{"compound": "Sr5Sn2P6", "space_group": "Pbam, No. 55", "method": "r²SCAN+rVV10", "formation enthalpy [eV atom⁻¹]": -1.0}
{"compound": "Al2VO5", "space_group": "C2/c, No. 15", "method": "r²SCANh", "formation enthalpy [eV atom⁻¹]": -3.1}
{"compound": "ScV2O4", "space_group": "I4_1/amd, No. 141", "method": "r²SCAN+U", "formation enthalpy [eV atom⁻¹]": -2.9}
{"compound": "Ca6Fe7V3O24", "space_group": "I-43d", "method": "r²SCAN+U", "formation enthalpy [eV atom⁻¹]": -2.5}